First-principles data

DFT-r2SCAN predicts that GaAs (F-43m) with S on 3.7% of the As sites (8.1×10²⁰ cm⁻³) (periodic array of neutral dopants, at the undoped r2SCAN lattice, no spin-orbit coupling) (remark: not checked against measurements) has a doping-induced energy shift of the bottom level of the split CB edge manifold of -0.217 eV, a spectral weight carried by the lowest level arising from the conduction-band-edge splitting of 79 %, a conduction band edge shift ΔE_c on doping (second-lowest split level) of 0.311 eV and a spectral weight of the second-lowest CBM-derived level of 20 %.